* hydroxylated m-HfO2(-111) with terminal and bridging OH coverages of 2.3 and 2.3 nm⁻², surface O atom (bonded to 3 Hf, and to Zr of the adsorbate; 1.5 Å below the adsorbate-free surface's top heavy atom) beside the adsorbed product of the step O-H* + ZrCl4 → O-ZrCl3* + HCl, coverage 0.76 per nm²: HSE06 ΔSCF on r2SCAN+rVV10 geometries (remark: its lab check passed, but had no case like this; the product may have lower forms) EB(O 1s) (adsorbate-free surface E_vac = 0, calibrated to one experimental line) 535.12 eV, O 1s binding energy shift relative to the substrate peak -0.07 eV
* (2×2)-O/Ru(0001) (0.25 ML, hcp hollow), O atom (bonded to C, and to Ru of the surface) of intact adsorbed acetone, coverage 0.99 per nm²: RPBE ΔSCF on r2SCAN+rVV10 geometries EB(O 1s) (EF = 0, calibrated to one experimental line) 531.84 eV
* amorphous Hf0.5Zr0.5O2 on amorphous SiO2, mean line of the regular O atoms inside the amorphous Hf0.5Zr0.5O2 in a stack: PBEsol ΔSCF on HSE06 geometries (remark: one small model of the interface) O 1s core-electron binding energy (CEBE) relative to Ev of amorphous Hf0.5Zr0.5O2, after one-point calibration to experiment 528.52 eV
* OH-terminated anatase TiO2(001) (4.7 terminal OH nm⁻²), surface O atom (bonded to H and Ti, and to Ti of the adsorbate; 0.3 Å above the adsorbate-free surface's top heavy atom) beside the adsorbed product of the step O-H* + O-Ti(NMe2)3* → (O)2Ti(NMe2)2* + HNMe2 (earlier: Ti(NMe2)4 binds at O-H and loses NMe2 as HNMe2), coverage 0.78 per nm²: r2SCAN ΔSCF on r2SCAN+rVV10 geometries (remark: its lab check passed, but had no case like this; the real surface's full reconstruction is left out; the product may have lower forms) EB(O 1s) (adsorbate-free surface E_vac = 0, calibrated to one experimental line) 537.38 eV, O 1s binding energy shift relative to the substrate peak 1.73 eV, initial-state contribution to the O 1s core-level shift relative to the substrate peak 0.45 eV, O 1s core-level shift from the substrate line (final-state part only) 1.28 eV
* unpassivated silicon (100) in the p(2×2) tilted-dimer structure, O atom (bonded to C) of intact adsorbed CO, coverage 0.85 per nm²: HSE06 ΔSCF on r2SCAN+rVV10 geometries (remark: less sure, as electrons probably drifted into a level that the hole pulls down) EB(O 1s) (adsorbate-free surface E_vac = 0, calibrated to one experimental line) 538.76 eV
* Si0.5Ge0.5(100) passivated with OH on the Si end and H on the Ge end of every dimer, switching sides from one dimer to the next in the row, O atom (bonded to Mo; one of 2 alike) of intact adsorbed MoO2Cl2, coverage 0.82 per nm²: HSE06 ΔSCF on r2SCAN+rVV10 geometries (remark: its lab check passed, but had no case like this; one random arrangement of the alloy; at best metastable, as a reacted form is lower; less sure, as electrons probably drifted into a level that the hole pulls down) EB(O 1s) (adsorbate-free surface E_vac = 0, calibrated to one experimental line) 535.39 eV
* hydroxylated α-Al2O3(1-102), with 4.1 terminal OH and 4.1 bridging OH per nm², surface O atom (bonded to 3 Al, and to Hf of the adsorbate; 1.3 Å below the adsorbate-free surface's top heavy atom) beside the adsorbed product of the step O-H* + HfCl4 → O-HfCl3* + HCl, coverage 0.82 per nm²: r2SCAN ΔSCF on r2SCAN+rVV10 geometries (remark: its lab check passed, but had no case like this; the product may have lower forms) EB(O 1s) (adsorbate-free surface E_vac = 0, calibrated to one experimental line) 535.97 eV, O 1s binding energy shift relative to the substrate peak 0.15 eV, initial-state contribution to the O 1s core-level shift relative to the substrate peak 0.33 eV, O 1s core-level shift from the substrate line (final-state part only) -0.18 eV
* gaseous carbon dioxide (CO2), O atom (bonded to C; one of 2 alike), isolated molecule: RPBE ΔSCF on r2SCAN+rVV10 geometries O 1s CEBE (vs. vacuum, calibrated to one measured line) 541.26 eV, O 1s binding energy shift relative to O bonded to 2 H in gas-phase H2O 1.36 eV
* α-cristobalite SiO2(101) surface with 4.9 single silanol groups per nm², surface O atom (bonded to Si, and to Hf of the adsorbate; 0.3 Å below the adsorbate-free surface's top heavy atom) beside the adsorbed product of the step O-HfCl3* + tBuOH → O-HfCl2(OtBu)* + HCl (earlier: HfCl4 binds at O-H and loses Cl as HCl), coverage 0.61 per nm²: r2SCAN ΔSCF on r2SCAN+rVV10 geometries (remark: its lab check passed, but had no case like this; the product may have lower forms) EB(O 1s) (adsorbate-free surface E_vac = 0, calibrated to one experimental line) 537.12 eV, O 1s binding energy shift relative to the substrate peak -0.86 eV, initial-state contribution to the O 1s core-level shift relative to the substrate peak -0.21 eV, O 1s core-level shift from the substrate line (final-state part only) -0.65 eV
* OH-terminated MgO(111) with a bridging OH density of 13.1 nm⁻², surface O atom (bonded to H and 3 Mg, and to Al of the adsorbate; donating an H bond to O; 0.3 Å above the adsorbate-free surface's top heavy atom) beside intact adsorbed AlMe3, coverage 1.09 per nm²: HSE06 ΔSCF on r2SCAN+rVV10 geometries (remark: its lab check passed, but had no case like this) EB(O 1s) (adsorbate-free surface E_vac = 0, calibrated to one experimental line) 534.69 eV, O 1s binding energy shift relative to the substrate peak 2.61 eV
* bare Rh(111), O atom (bonded to 3 Rh of the surface) of reacted RuO4 (split into O3Ru (on Rh) and O (on Rh)), coverage 1.01 per nm²: r2SCAN ΔSCF on r2SCAN+rVV10 geometries (remark: its lab check passed, but had no case like this; other products may be lower) EB(O 1s) (EF = 0, calibrated to one experimental line) 529.83 eV
* gaseous tris(tert-butoxy)(hydroxy)silane (Si(OH)(OtBu)3), O atom (bonded to C and Si; one of 3 alike), isolated molecule: RPBE ΔSCF on r2SCAN+rVV10 geometries O 1s CEBE (vs. vacuum, calibrated to one measured line) 536.99 eV, O 1s binding energy shift relative to O bonded to 2 H in gas-phase H2O -2.91 eV
* orthorhombic HfO2(100) film on an amorphous Al2O3 substrate, mean line of the regular O atoms inside the amorphous Al2O3 in a stack: r2SCAN ΔSCF on HSE06 geometries (remark: one small model of the interface; the band offset between the layers probably has the wrong sign) core-level O 1s binding energy (from the valence band maximum of orthorhombic HfO2, calibrated to one measured line) 528.89 eV
* amorphous SiO2 MIM capacitor with Pt(111) electrodes, O atom (bonded to 1 Si at 1.59 Å and 1 Pt at 2.00 Å with an angle of 132°; 1.8 Å into the amorphous SiO2 from the electrode's outer plane) in a stack: PBEsol ΔSCF on r2SCAN geometries (remark: atoms' shifts narrowly missed their lab check; one small model of the interface; the stack has a lower, rebuilt form; the oxide's binding energies are probably too high) EB(O 1s) relative to EF, calibrated to one measured peak 529.62 eV
* TaN(001)–amorphous Al2O3–TaN(001) junction with O added at an areal density of 4.8 nm⁻², O atom (bonded to 1 Al at 1.75 Å and 1 Ta at 1.86 Å with an angle of 132°; 3.4 Å from the defect's centre; 2.0 Å into the amorphous Al2O3 from the electrode's outer plane) at an O vacancy (2.0 Å into the amorphous Al2O3 from the electrode's outer plane) in a stack: r2SCAN ΔSCF (remark: atoms' shifts narrowly missed their lab check; one small model of the interface; the stack has a lower, rebuilt form; a lower structure may be missing; the oxide's binding energies are probably too high) EB(O 1s) relative to EF, calibrated to one measured peak 530.92 eV
* clean (100)-oriented TiN surface, O atom (bonded to H and O; donating an H bond to N) of intact adsorbed H2O2, coverage 0.86 per nm²: RPBE ΔSCF on r2SCAN+rVV10 geometries (remark: its lab check passed, but had no case like this; at best metastable, as a reacted form is lower) EB(O 1s) (EF = 0, calibrated to one experimental line) 532.13 eV
* Mo(110) with half a monolayer of O adsorbed at three-fold hollows in a (2×1) pattern, O atom (bonded to C, and to 2 Mo of the surface) of intact adsorbed HCOOH, coverage 0.89 per nm²: r2SCAN ΔSCF on r2SCAN+rVV10 geometries (remark: at best metastable, as a reacted form is lower) EB(O 1s) (EF = 0, calibrated to one experimental line) 532.91 eV
* amorphous InGaZnO4 surface with OH at an areal density of 6.9 nm⁻², surface O atom (bonded to Ga and In, and to Zn of the adsorbate; 2.2 Å below the adsorbate-free surface's top heavy atom) beside intact adsorbed ZnCl2, coverage 0.86 per nm²: r2SCAN ΔSCF on r2SCAN+rVV10 geometries (remark: its lab check passed, but had no case like this; one small patch, and a learned potential made the glass; the surface is metastable, as it has a lower form; a bond of the surface opens) EB(O 1s) (adsorbate-free surface E_vac = 0, calibrated to one experimental line) 535.20 eV, O 1s binding energy shift relative to the substrate peak 0.65 eV, initial-state contribution to the O 1s core-level shift relative to the substrate peak 0.40 eV, O 1s core-level shift from the substrate line (final-state part only) 0.25 eV
* Pt(111) (clean surface), O atom (in C5MoO5; bonded to C; O-C 1.16 Å; one of 3 alike) of the adsorbed product of the step Mo(CO)6 → Mo(CO)5* + CO*, coverage 0.94 per nm²: PBEsol ΔSCF on r2SCAN+rVV10 geometries (remark: its lab check passed, but had no case like this; the program warned about the relaxation's electronic state; the product may have lower forms) EB(O 1s) (EF = 0, calibrated to one experimental line) 531.05 eV
* clean (110)-oriented NiAl surface, O atom (bonded to H and C) of intact adsorbed EtCOOH, coverage 1.08 per nm²: r2SCAN ΔSCF on r2SCAN+rVV10 geometries (remark: its lab check passed, but had no case like this) EB(O 1s) (EF = 0, calibrated to one experimental line) 533.69 eV
* gaseous triethoxyarsine (As(OEt)3), O atom (bonded to C and As; one of 3 alike), isolated molecule: r2SCAN ΔSCF on r2SCAN+rVV10 geometries (remark: its lab check passed, but lacked some of these elements) O 1s CEBE (vs. vacuum, calibrated to one measured line) 537.34 eV, O 1s binding energy shift relative to O bonded to 2 H in gas-phase H2O -2.56 eV, initial-state O 1s chemical shift referenced to O bonded to 2 H atoms in the free H2O molecule -0.10 eV, final-state effect on the O 1s core-electron binding energy shift from O bonded to 2 H in gaseous H2O -2.46 eV
* bare wurtzite ZnO(10-10), surface O atom (bonded to 3 Zn, and to Hf of the adsorbate; 0.1 Å below the adsorbate-free surface's top heavy atom) beside the adsorbed product of the step HfCl3* → HfCl2* + Cl* (earlier: HfCl4 dissociates at its bond to Cl), coverage 0.75 per nm²: PBEsol ΔSCF on r2SCAN+rVV10 geometries (remark: its lab check passed, but had no case like this; the product may have lower forms) EB(O 1s) (adsorbate-free surface E_vac = 0, calibrated to one experimental line) 535.31 eV, O 1s binding energy shift relative to the substrate peak -0.31 eV
* orthorhombic Hf0.5Zr0.5O2 between W(001) electrodes, O atom (bonded to 1 Hf at 2.10 Å and 2 Zr at 2.12 to 2.17 Å; 3.9 Å into the orthorhombic Hf0.5Zr0.5O2 from the electrode's outer plane that the polarization points away from) in a stack: PBEsol ΔSCF on r2SCAN geometries (remark: atoms' shifts narrowly missed their lab check; one small model of the interface; the oxide's binding energies are probably too high) EB(O 1s) relative to EF, calibrated to one measured peak 530.76 eV
* Cu(100) (clean surface), O atom (in ClMoO2; bonded to Mo, and to 2 Cu of the surface) of reacted MoO2Cl2 (split into ClMoO2 (on Cu) and Cl (on Cu)), coverage 0.99 per nm²: RPBE ΔSCF on r2SCAN+rVV10 geometries (remark: its lab check passed, but had no case like this; other products may be lower) EB(O 1s) (EF = 0, calibrated to one experimental line) 530.39 eV